- CsTlBrF2 [Imm2]: r²SCAN+D3(BJ) hole effective mass (harmonic mean over directions) 1.070 mₑ
- tetragonal SrAl2SnO6 [I-42m, No. 121]: PBEsol hole effective mass (harmonic mean over directions) 1.145 mₑ
- AgGaTe2 [I-42d]: PBEsol+D3 hole effective mass (harmonic mean over directions) 0.101 mₑ
- monoclinic Cu2InAlO4 [C2/m, No. 12], uniaxial strain ∥ [010]: -0.8%: LDA (remark: doubtful) hole effective mass (harmonic mean over directions) 2.039 mₑ